First-principles data

Compound & Case & Functional & Remark & Base-10 logarithm of the Arrhenius A factor for reaction from the adsorbed precursor state in s⁻¹ at 400 °C & log10 of the forward rate constant from the adsorbed state (s⁻¹) at 400 °C \\
\hline
amorphous Al$_{2}$O$_{3}$ film surface with an areal OH density of 7.2/nm² & reaction O-H* + MoF6 → O-MoF5* + HF at a full inhibitor layer of butylphosphonic acid (bound by BuPO3H2 + OH* → PC4H10O3* + H2O; 5.4 per nm²), 1.11 nm² supercell, gas pressure 10 Pa & transition-state theory on r2SCAN+rVV10 & not checked against measurements; from a constrained structure, not a true saddle; one patch of a glass that a learned potential made; the reference layer relaxed to a lower form; the slab has a lower form; with estimated vibrations & 10.7 & -25.2 \\